First-principles data

Task: estimate the TASK result for defect complex of Sn_In and F near the interface of amorphous HfO₂ on amorphous In₂O₃ (3.0 Å deep in a-In₂O₃, measured from interface 1) (remark: one site in one model; a metastable level in HSE06; the glass itself may hold the carrier; the same calculation in HSE06 missed its lab check).
Answer: transition level above valence band of amorphous In2O3 (+1/0) 0.04 eV